Computed values

* AlB2-type ZrB2 [P6/mmm], -2.4% uniaxial strain along [1-100], other dimensions held: DFT-PBEsol lowest optical phonon frequency at Γ (imaginary shown as negative) 462.2 cm-1
* scandium indium bismuth oxide ScIn3Bi2O4 [Amm2]: DFT-HSE06 theoretical electronic band gap 0.0 eV
* sodium tin arsenide NaSnAs [P6_3mc]: rev-vdW-DF2 lowest optical phonon frequency at Γ (imaginary shown as negative) 33.47 cm-1, average κL at 300 K 1.654 W/mK, lattice thermal conductivity κ⊥ (normal to c) at 300 K 1.989 W/mK, phonon thermal conductivity along the c-axis at 300 K 0.983 W/mK, κl,avg (300 K, no isotope scattering) 1.668 W/mK
* PbCdSr4P2As2 [Pm]: MACE-MPA-0 (machine-learned potential) (remark: without LO-TO splitting) highest optical phonon frequency at Γ 289 cm-1
* LiIn3Sb2Te2 [P-4m2]: DFT-HSE06 theoretical electronic band gap 0.9 eV
* Ga5InBSb7 [R3m]: DFT-r2SCAN E_form -0.1 eV atom⁻¹
* Ba-Zn compound Ba2Zn [I4/mmm]: TPSS mean atomic volume 42 Å³ per atom
* CoPd2Si6 [P-3m1]: DFT-PBEsol compression modulus 156 GPa
* SrH2PbO2BrCl [Cm]: MACE-MPA-0+D3(BJ) (machine-learned potential) arithmetic mean of the Voigt and Reuss shear moduli 8.37 GPa, Young's modulus E in the Hill approximation 23.11 GPa, highest Gamma-point phonon wavenumber of the calculated cell 3668 cm-1, formation energy referenced to the Cm phases of SrH2PbO2Br2 and SrH2PbO2Cl2 4.496 meV atom⁻¹, νH 0.380, polycrystalline P-wave velocity 2.942 km/s
* Zr-Hf-Sn compound ZrHfSn [P4/nmm]: DFT-r2SCAN mean atomic volume 23 Å³ per atom
* gallium aluminum arsenide GaAl2As3 [C222_1]: GFN1-xTB (tight binding) (remark: without LO-TO splitting) highest optical phonon frequency at Γ 351 cm-1
* PdIn2 [I4/mcm]: vdW-DF3-opt2 mean atomic volume 21 Å³ per atom
* half-Heusler LiZnAs [F-43m], +1% uniaxial strain along [110]: DFT (LDA) theoretical electronic band gap 0.5 eV [experimental value: unstrained LiZnAs (F-43m): band gap 1.51 eV]
* zirconium ruthenium cobalt phosphide ZrRuCoP2 [I-4m2]: MS1 DOS near EF (about ±0.2 eV) 0.366 states/eV per atom
* Sr-Ca-Al-Ga compound SrCaAlGa [F-43m]: DFT-HSE06 (remark: without LO-TO splitting) highest optical phonon frequency at Γ 187 cm-1
* OsK2O2Cl4 [I4/mmm]: MACE-MPA-0+D3(BJ) (machine-learned potential) E_form -1.5 eV atom⁻¹
* Sr-Cd compound SrCd4 [I4/mmm]: DFT-PBEsol DOS near EF (about ±0.2 eV) 0.509 states/eV per atom
* AgNiTe2 [R-3m]: DFT-PBEsol C13 74.66 GPa, C33 107.4 GPa, C44 32.62 GPa, isotropically averaged Drude plasma energy 5.978 eV, intraband plasma energy for polarisation parallel to the basal plane 6.398 eV, ħω_p,c 5.034 eV
* Sr-Mg-Sn compound SrMg2Sn2 [I4/mmm]: DFT-HSE06 compression modulus 42 GPa
* TiHfCN [P2/m]: TM DOS near EF (about ±0.2 eV) 0.290 states/eV per atom
* Co-Cu-Ga compound CoCuGa2 [I-4m2]: DFT-HSE06 mean atomic volume 12 Å³ per atom
* Cu-Ag compound Cu3Ag [I4/mmm]: WC DOS near EF (about ±0.2 eV) 0.282 states/eV per atom, mean carrier speed at the Fermi energy 11.30 10⁵ m/s
* AgF [P63/mmc], -2.4% biaxial strain in the (0001) plane: MS-B86bl E_strain 2.640 meV atom⁻¹, mean in-plane stress (negative in compression) -0.959 GPa
* europium palladium germanide EuPdGe3 [I4mm]: DFT-PBEsol D_calc 8.090 g cm⁻³, avg. NN distance rNN 2.610 Å, a 4.428 Å, c-axis lattice parameter 9.972 Å, mean bond length between the Pd site and its 5 nearest neighbours 2.461 Å [experimental value: a = 4.446, c = 10.153 Å (BaNiSi3 type)]